Calculated properties

Calculations on Al2La [Fd-3m] with r2SCAN + defect scattering theory (remark: not checked against measurements; this defect holds the excess only below a site fraction of about 3e-05 at 400 °C) yield a residual resistivity per at.% excess Al in the dilute limit, with La vacancies as the compensating defect of 47.9 uOhm cm. With RPBE + defect scattering theory, we obtain for Al<sub>3</sub>Lu [Pm-3m, No. 221] (remark: not checked against measurements; this defect holds the excess only below a site fraction of about 6e-03 at 400 °C) a residual resistivity per at.% excess Al in the dilute limit, with Lu vacancies as the compensating defect of 15.9 uOhm cm.